[r²SCAN] non-crystalline In–Ga–Zn oxide with [In]:[Ga]:[Zn] = 3:2:1, O atom (bonded to 2 Ga and 1 Zn; 2.79 Å from the defect) at interstitial H (charge +1; as a hydroxyl; nearest metals Ga at 2.4 Å, In at 2.6 Å, Zn at 2.6 Å, Ga at 2.8 Å and In at 3.1 Å) (remark: such values missed their lab check; a learned potential made the glass): NQCC C_Q for ¹⁷O = 4.25 MHz, EFG tensor asymmetry = 0.26